First-principles data

crystal, system, theory, remark, activation barrier (from the adsorbed state) [eV], transition-state energy (relative to the separated reactants) [eV], reverse barrier [eV]
α-cristobalite SiO2(101) with 4.9 single silanols per nm², "etch step (*O)2Si(OH)2 + H2O(g) → (*O)Si(OH)3 + *OH (H2O breaking the Si-O back bond; once the site has reacted with 1 H2O), 1.63 nm² cell", HSE06-D3(BJ)//r2SCAN+rVV10 with a CCSD(T) cluster correction, r2SCAN+rVV10 missed its lab check on barriers; a higher saddle may lie on the way, 1.62, 0.90, 1.02